DFT (r2SCAN) predicts that Sr2NbSbO6 [R3, #146] has an energy above the convex hull of competing phases of 114 meV/atom.
hybrid DFT (HSE06) predicts that CuGaSi2As4 [I-4, #82] has an energy above the convex hull of competing phases of -17 meV/atom.
DFT (r2SCAN) predicts that Pb2BrCl3 [R3m] has an energy above the convex hull of competing phases of 32 meV/atom.
DFT (r2SCAN) predicts that Be7NbO9F [P2, #3] has an energy above the convex hull of competing phases of 23 meV/atom.
DFT (r2SCAN) gives LuYBi2 [R-3m, #166] an energy above the convex hull of competing phases of 1 meV/atom and an electronic density of states at the Fermi level N(EF) of 0.11 per eV per atom.
r2SCAN+rVV10 predicts that BaMg2 [Fd-3m, #227] has an energy above the convex hull of competing phases of 16 meV/atom and an electronic density of states at the Fermi level N(EF) of 1.25 per eV per atom.
r2SCAN+rVV10 predicts that TlI3 [C2/m] has an energy above the convex hull of competing phases of 39 meV/atom.
r2SCAN+rVV10 predicts that Cs2SrPbF6 [I4/m] has an energy above the convex hull of competing phases of 20 meV/atom.
r2SCAN+rVV10 gives PbBiAs [P3m1, #156] an energy above the convex hull of competing phases of 18 meV/atom, an atomization energy per atom of 2.95 eV/atom and an electronic density of states at the Fermi level N(EF) of 0.099 per eV per atom.
hybrid DFT (HSE06) predicts that CaTiN2 [Pmmn, #59] has an energy above the convex hull of competing phases of -102 meV/atom.
r2SCAN+rVV10 gives Hg2CdBr6 [C222] an energy above the convex hull of competing phases of 64 meV/atom.
DFT (r2SCAN) predicts that Na2ZnGaH2 [R3m, #160] has an energy above the convex hull of competing phases of 77 meV/atom.
DFT (r2SCAN) gives KIn(OH)4 [C2, #5] an energy above the convex hull of competing phases of 23 meV/atom.
DFT (r2SCAN) gives Cs3Ta3O6(BO3)2 [P31m, #157] (remark: with spin-orbit coupling) an energy above the convex hull of competing phases of 41 meV/atom.
r2SCAN+rVV10 gives HgGaBSe4 [I-4] an energy above the convex hull of competing phases of 30 meV/atom.
r2SCAN+rVV10 predicts that Na3TaTe4 [I-43m, #217] has an energy above the convex hull of competing phases of 47 meV/atom.